MS-PBEl predicts that C7H5BrO2 [P21] (remark: doubtful: it includes the strain energy of another functional's geometry) has an enthalpy of formation of -0.2 eV/atom.